Simulation summary

Q: What does DFT-HSE06 give for Ga$_3$O$_3$(PO$_4$) (R3m, #160)?
A: The N$_v$*K* (electrons, HSE06) is 1, the minimum eigenvalue of the electron effective mass tensor at the HSE06 level is 0.34 m_e, the HSE06 electron effective mass along the heaviest direction is 0.38 m_e, the assured electron Fermi-surface complexity factor N$_v$*K* at the HSE06 level is 1, the assured HSE06 electron DOS effective mass is 0.36 m_e and the min[E$_{CB2}$(k) − E$_{CB1}$(k)] for k near the CBM (HSE06, up to 5 eV) is 4.10 eV.

Task: estimate the DFT-HSE06 result for InAl2N3 (Cmc21).
Answer: N$_v$*K* (electrons, HSE06) 1, minimum eigenvalue of the electron effective mass tensor at the HSE06 level 0.29 m_e, HSE06 electron effective mass along the heaviest direction 0.30 m_e, min[E$_{CB2}$(k) − E$_{CB1}$(k)] for k near the CBM (HSE06) 2.37 eV, assured electron Fermi-surface complexity factor N$_v$*K* at the HSE06 level 1 and assured HSE06 electron DOS effective mass 0.28 m_e